Q: What does DFT (LDA) give for neutral phosphorus on the cadmium site (PCd) in Cd2AsP3 (C2) (24-atom supercell, referenced to the pure elements) (remark: doubtful: it includes the strain energy of another functional's geometry)?
A: The defect formation energy is 2.15 eV.

Task: estimate the optB88-vdW result for a neutral indium vacancy (VIn) (site 2 of 2) in Sc2In2GaN5 (R3m) (30-atom supercell, referenced to the pure elements) (remark: doubtful: it includes the strain energy of another functional's geometry).
Answer: defect formation energy 4.04 eV

Task: estimate the TPSS result for a neutral aluminum vacancy (VAl) in Ga3AlP3As (R3m) (32-atom supercell, referenced to the pure elements) (remark: doubtful: it includes the strain energy of another functional's geometry).
Answer: defect formation energy 4.47 eV

Q: What does DFT-PBE give for a neutral In vacancy in CdIn2Se4 (P-42m) (28-atom cell, from the pure elements)?
A: The defect formation energy is 3.28 eV.

Q: What does DFT-PBE give for a neutral C-on-Hg antisite in Ti2HgC2 (P4mm) (40-atom cell, from the pure elements)?
A: The defect formation energy is 2.68 eV.

Task: estimate the optB88-vdW result for a neutral interstitial lithium atom (Li_i) in WSTe (P-3m1) (biaxially strained by -2.25% in the (0001) plane (ordered-cell indices), supercell of 24 atoms, chemical potentials of the pure elements).
Answer: defect formation energy -0.86 eV

Q: What does DFT-r2SCAN give for a neutral tantalum vacancy (VTa) (6-fold site) in TaMoN2 (P3) (36-atom supercell, referenced to the pure elements)?
A: The defect formation energy is 1.03 eV.

Task: estimate the PET-OMat-S (machine-learned potential) result for a neutral sulfur vacancy (VS) in HfSSe (P3m1) ((0001) biaxial strain ε = +1.5%, 27-atom cell, relative to the pure elements) (remark: doubtful: it includes the strain energy of another functional's geometry).
Answer: defect formation energy 3.37 eV

Task: estimate the DFT-r2SCAN result for neutral tantalum on the niobium site (TaNb) in TaNbWC3 (I4mm) (30-atom supercell, referenced to the pure elements) (remark: doubtful: it includes the strain energy of another functional's geometry).
Answer: defect formation energy -0.08 eV

Q: What does DFT-PBE give for a neutral Pd vacancy in PdNi (R-3m) (32-atom cell, Ni-rich)?
A: The defect formation energy is 1.51 eV.

Task: estimate the PBE+D3(BJ) result for a neutral oxygen vacancy (VO) (site 2 of 3) in Mg3H4O5 (P-3m1) (48-atom supercell, referenced to the pure elements).
Answer: defect formation energy 4.02 eV

Q: What does DFT-PBE give for a neutral Mg vacancy in normal spinel Mg2TiO4 (Fd-3m) (28-atom cell, from the pure elements)?
A: The defect formation energy is 8.61 eV.

Task: estimate the DFT-r2SCAN result for a neutral C vacancy in TiC (P63/mmc) (32-atom cell, C-rich).
Answer: defect formation energy 1.96 eV

Q: What does LAK give for a neutral ruthenium vacancy (VRu) in TaRuN (P4/nmm) (24-atom supercell, referenced to the pure elements) (remark: doubtful: it includes the strain energy of another functional's geometry)?
A: The defect formation energy is 0.31 eV.

Task: estimate the DFT (LDA) result for a neutral tantalum interstitial (Ta_i) in TaNbC2 (P-6m2) (32-atom supercell, referenced to the pure elements) (remark: doubtful: it includes the strain energy of another functional's geometry).
Answer: defect formation energy 4.24 eV

Task: estimate the DFT-PBEsol result for a neutral gallium vacancy (VGa) in AuGaAl (R-3m) (24-atom supercell, referenced to the pure elements) (remark: doubtful).
Answer: defect formation energy 1.33 eV